Computed values

formula; symmetry; case; functional; remark; magnetic moment [μB/atom]; measured
Ca4FeO5; I4/m; -; r2SCAN meta-GGA; -; 0.40; -
MnGe4Se5(100); I4; 8.7 Å film; r2SCAN meta-GGA; -; 0.50; -
KLiRhF6; P312; (11-20) surface, 10.5 Å film; HSE06 hybrid DFT; -; 0.11; -
KMnSbI6(11-20); P312; 15.1 Å film; r2SCAN meta-GGA; -; 0.56; -
full-Heusler Rh2NiSn; -; -; PBEsol+SOC; -; 0.24; saturation moment per atom 0.15 μB (L2_1 Heusler, 4.2 K, in 66 kOe field)
Ir2InO6(11-20); P-31m; 10.2 Å film; r2SCAN meta-GGA; doubtful: the cells may differ in a second way, such as a distortion that only some of them made, so their differences needn't come from the stated change; 0.11; -
Sr2CoReO6(010); P21/c; 11.0 Å film; DFT (PBEsol); not the ground state; 0.20; -
DyCd2; P6/mmm; -; BEEF-vdW; -; 1.54; -
Cu3Au-type MnPt3; -; -; DFT (PBEsol); -; 1.05; saturation moment per atom 1.03 μB (Cu3Au type, 77 K)
LaFe2Si; R-3m; -; HSE06 hybrid DFT; -; 1.11; -
WFePt2(110); P4/mmm; 7.7 Å film; HSE06 hybrid DFT; -; 0.88; -
Fe2CoNi4(110); I4/mmm; 8.7 Å film; DFT (PBEsol); -; 1.36; -